Q: What does r2SCAN+rVV10 give for tetragonal FeCo₂PtNi₄ (No. 115)?
A: The magnetic moment is 1.24 μB/atom.

In experiments on Ni (Fm-3m), the saturation moment per atom is 0.6 μB (fcc).
Q: What does DFT-LDA give for fcc Ni?
A: The magnetic moment is 0.65 μB/atom.

Q: What does DFT (PBE) give for Zr6MnTe2 (P-62m) (+3% biaxial strain in the (10-10) plane, other dimensions held)?
A: The magnetic moment is 0.20 μB/atom.

Task: estimate the HSEsol result for NaGdO2 (I41/amd).
Answer: magnetic moment 1.75 μB/atom